DFT results

Ag3Cu (P4/nmm), (001) surface, 15.3 Å film by vdW-DF-C09 -> calculated bandgap energy 0.00 eV
Ca2Pd(10-10) surface (P-62m), slab thickness = 6.8 Å by HSE03+SOC (remark: doubtful: the gap is so narrow that the bands may be crossed or inverted) -> calculated bandgap energy 0.03 eV
Y2IrGe (P21/m), (010) surface, 8.2 Å film by HSE06 hybrid DFT -> calculated bandgap energy 0.00 eV
BaTl2W2O8 (R-3m) by HSE06 hybrid DFT -> calculated bandgap energy 5.15 eV
ZrMnGe2 (P4/nmm), (100) surface, 11.2 Å film by HSE06 hybrid DFT -> calculated bandgap energy 0.00 eV
Sn3Ge3N8 (Imm2) by evGW0@r²SCAN -> calculated bandgap energy 1.77 eV
KIrF6 (R-3m), (11-20) surface, 7.6 Å film by HSE06 hybrid DFT -> calculated bandgap energy 1.95 eV
Ba3P2S8 (P-3m1) by HSE06 hybrid DFT -> calculated bandgap energy 3.12 eV
MoSeTe (P63mc), two-dimensional crystal, N = 4 layers by DFT-LDA -> calculated bandgap energy 0.00 eV
Ag3In(10-10) surface (P63/mmc), slab thickness = 10.2 Å by SCAN+rVV10 -> calculated bandgap energy 0.00 eV
Nb5Ru(110) surface (P4/mmm), slab thickness = 4.5 Å by HISS -> calculated bandgap energy 0.00 eV
Na3LaCl6 (R-3), (11-20) surface, 10.5 Å film by DFT (PBEsol) -> calculated bandgap energy 3.83 eV
Nb4W3Mo4(110) surface (C2/m), slab thickness = 4.4 Å by HISS -> calculated bandgap energy 0.00 eV
Na5GaGe2 (P21/m) by HISS -> calculated bandgap energy 0.60 eV
InAl2As3 (Cm) by HSE06 hybrid DFT -> calculated bandgap energy 1.89 eV
BaZnO2 (Pna21), (100) surface, 15.8 Å film by GAM -> calculated bandgap energy 1.88 eV